First-principles data

DFT (PBEsol) gives Cd3PbS2Se2 in Cm (+1% biaxial strain in the (100) plane) an atomic volume of 28.7 Å³ per atom.
DFT (PBE) predicts that Ta2W2Ti in Cm (-3.6% uniaxial strain along [001]) has a maximum first-shell bond length around tungsten of 3.321 angstrom and a mean lateral strain ε_lat of 1.240 %.
DFT (PBE) gives SrCa3S in Pm-3m an atomic volume of 37.5 Å³ per atom.
DFT (PBEsol) predicts that AlB3N2As2 in R3m has an atomic volume of 11.0 Å³ per atom.
DFT (PBEsol) predicts that Hf2PbBaO6 in P4/mmm (at 2.5 GPa) (remark: doubtful) has a CBM effective mass of 0.82 m0.
DFT (PBE) predicts that Ni3Co3Fe2 in Pmmm (+4.5% biaxial strain in the (001) plane) has a DOS near EF (about ±0.2 eV) of 0.864 states/eV per atom, a DOS spin polarization near EF of -63.86 %, a largest atomic spin magnetic moment of 2.791 μB, a strain energy Es of 30.02 meV per atom and an average in-plane stress (tensile positive) of 8.530 GPa.
DFT (PBEsol) gives Si2GeO6 in C2 (+1.5% biaxial strain in the (001) plane) a strain energy Es of 1.103 meV per atom and an average in-plane stress (tensile positive) of 1.107 GPa.
DFT (PBE) predicts that V3C2F in P-4m2 has a net magnetization of 0.31 μ_B/atom.
DFT (PBE) predicts that HfSi2C3 in P63mc has an atomic volume of 12.3 Å³ per atom.
PBE+D3(BJ) predicts that Ga4TeSe3 in P3m1 (-1.5% uniaxial strain along [1-100]) has an atomic volume of 25.7 Å³ per atom.
WC predicts that ZrHfO4 in P-4m2 (-1.2% biaxial strain in the (001) plane) has a computed minimum direct band gap of 4.357 eV.
Stillinger-Weber (force field) predicts that Cd2SeTe in P3m1 has an isotropic shear modulus μ (Hill approximation) of 24.31 GPa, a Young's modulus (Voigt–Reuss–Hill average) of 62.29 GPa, a C11 of 80.78 GPa, a C12 of 32.24 GPa, a C13 of 28.68 GPa and a C33 of 86.09 GPa.